* tetragonal SrRuO$_4$ (space group #88), (001) surface plane, 2 O termination above SrRu, from the bulk band edges: DFT-r2SCAN valence band maximum below the vacuum level 5.42 eV